Simulation summary

crystal	space group	system	method	remark	computed VBM–CBM gap [eV]	experiment
orthorhombic Mg₂SO	Cmmm	-	HSE06 hybrid DFT	-	3.28	-
wurtzite MgSe	-	(11-20)-plane biaxial strain: +1.5%	M06-2X	-	5.66	unstrained MgSe (zinc blende, F-43m): band gap 4.05 eV (300 K)
CaZnAl	Imma	-	SCAN+rVV10	-	0.00	-
trigonal Al₃As₂Sb	P3m1	-	HSE06 hybrid DFT	-	1.07	-
rhombohedral Pb₂Hg₂Se₃Te	R3m	-	revTPSS	-	0.33	-
orthorhombic WRuIrRh	Pmmm	at the lattice parameters of WRuIrCo	HSE06 hybrid DFT	-	0.00	-
orthorhombic Cd₂HgZnSe₃S	Pmm2	(001)-plane biaxial strain: +2.4%	M06-SX	-	1.31	-
orthorhombic Ca₄SSe₃	Cmmm	-	GGA-PBEsol	-	1.90	-
trigonal Na₂ThAs₂	P-3m1	(11-20)-plane biaxial strain: +2.4%	r2SCAN meta-GGA	-	1.55	-
PbO2	Pnma	-	HSE06 hybrid DFT	doubtful	0.57	PbO2 (β, P42/mnm): optical gap 1.7 eV
tetragonal Ca₂CoPtN	P4/mmm	-	HSE06 hybrid DFT	-	0.00	-
thortveitite (Sc2Si2O7)	C2/m	-	GGA-PBEsol	-	4.43	-